With PBE, we obtain for ordered Ga₀.₅Al₀.₅N (Cm, #8) ((001)-plane biaxial strain: -1.2%) a longest distance from N to its first shell of neighbours of 1.979 Å and a strain normal to the (001) plane of 0.825 %.